First-principles data

GGA-PBE gives HfSiO$_4$ (P2$_1$, monoclinic) a hole effective mass (harmonic mean over directions) of 1.740 m_0.